{"compound": "InGaZnO4 in the amorphous state", "system": "In atom (bonded to 6 O; 3.66 Å from the defect) at an O vacancy holding one H (charge +1; as H on metal; the missing O was bonded to 1 In, 2 Ga and 1 Zn; nearest metals Ga at 1.8 Å, Zn at 2.1 Å, In at 2.3 Å, Ga at 2.3 Å and Ga at 3.4 Å)", "method": "LAK on r2SCAN geometries", "remark": "such values missed their lab check, which had only other elements; a learned potential made the glass", "nuclear quadrupole interaction constant C_Q(¹¹⁵In) [MHz]": 202}